{"formula": "pyrite-type lead dioxide", "case": "selenium-for-oxygen substitution, 1 of 16 replaced", "xc": "r²SCAN", "length of lattice vector a [Å]": 5.462, "average bond length at the dopant site (3 nearest neighbors) [Å]": 2.609, "per-atom volume change ΔV/V_0 [%]": 5.375}
{"formula": "trigonal Ti6CoSe2", "sg": "No. 157", "xc": "r²SCAN", "length of lattice vector a [Å]": 6.914, "cell parameter along the c axis [Å]": 3.351}
{"formula": "cubic potassium hydride", "sg": "No. 225", "case": "rubidium-for-potassium substitution, 1 of 16 replaced", "xc": "r²SCAN", "length of lattice vector a [Å]": 5.677, "average bond length at the dopant site (6 nearest neighbors) [Å]": 2.907, "per-atom volume change ΔV/V_0 [%]": 1.266}
{"formula": "orthorhombic La2VRh3As4", "sg": "No. 21", "case": "lead-for-arsenic substitution (site 2 of 3), 1 of 12 replaced", "xc": "r²SCAN", "length of lattice vector a [Å]": 6.173, "cell parameter along the b axis [Å]": 6.185, "cell parameter along the c axis [Å]": 10.11, "average bond length at the dopant site (4 nearest neighbors) [Å]": 2.644, "per-atom volume change ΔV/V_0 [%]": 1.820}
{"formula": "BiSAt", "sg": "P21/m", "xc": "r2SCAN+D3(BJ)", "length of lattice vector a [Å]": 7.095, "cell parameter along the b axis [Å]": 4.201, "cell parameter along the c axis [Å]": 7.380}
{"formula": "orthorhombic MoIr2Co", "sg": "No. 38", "case": "iron-for-iridium substitution (site 2 of 3), 1 of 16 replaced", "xc": "r²SCAN", "length of lattice vector a [Å]": 4.300, "cell parameter along the b axis [Å]": 5.418, "cell parameter along the c axis [Å]": 9.322, "average bond length at the dopant site (12 nearest neighbors) [Å]": 2.661, "per-atom volume change ΔV/V_0 [%]": -0.678}
{"formula": "monoclinic ThIn2PbTe4", "sg": "No. 10", "case": "thallium-for-indium substitution (site 1 of 2), 1 of 8 replaced", "xc": "r²SCAN", "length of lattice vector a [Å]": 7.957, "cell parameter along the b axis [Å]": 4.596, "cell parameter along the c axis [Å]": 8.379, "average bond length at the dopant site (6 nearest neighbors) [Å]": 3.496, "per-atom volume change ΔV/V_0 [%]": 0.281}
{"formula": "trigonal ordered GaP0.375As0.25Sb0.375", "sg": "No. 156", "xc": "r²SCAN", "length of lattice vector a [Å]": 4.063, "cell parameter along the c axis [Å]": 26.85}